{"compound": "LiBaBi", "space_group": "P63/mmc", "method": "hybrid DFT (HSE06)", "theoretical band gap [eV]": 0.99}